Computed values

Compound	Symmetry	Functional	Remark	G/A (ballistic) across (001) [×10¹⁵ S/m²]	G/A (ballistic) across (100) [×10¹⁵ S/m²]	G/A (ballistic) across (010) [×10¹⁵ S/m²]	G/A (ballistic) across (110) [×10¹⁵ S/m²]	G/A (ballistic) across (101) [×10¹⁵ S/m²]	G/A (ballistic) across (011) [×10¹⁵ S/m²]
NbPd2	Immm	r2SCAN + SOC	not checked against measurements	0.587	1.06	0.921	1.03	1.04	0.872